Computed values

## tetragonal CaSc2Rh3 (#123), on the lattice of CaSc2Pt3
HSE06 results
calculated band gap: 0.00 eV

## rhombohedral Sr4As2BrI (#166)
HSE06 results
calculated band gap: 2.21 eV

## rhombohedral CsInO2 (#166), on the lattice of RbInO2
HSE06 results
calculated band gap: 4.01 eV

## orthorhombic CoRh (#38), on the lattice of FeCo
HSE12 results
remark: doubtful: it relaxed to a cell whose proportions differ from the given one's by over 8%
calculated band gap: 0.00 eV

## orthorhombic Pd2CuAl (#69)
r2SCAN+SOC results
calculated band gap: 0.00 eV

## cubic Li2CdF6 (#225)
r2SCAN results
remark: doubtful: a missing or small moment may come from starting with too little spin, or none
calculated band gap: 0.00 eV

## trigonal Li2AgAl3Te6 (#157)
HSE06 results
calculated band gap: 0.99 eV

## monoclinic MgZnHg4Se4Te2 (#8), at 4 GPa
r2SCAN results
calculated band gap: 0.42 eV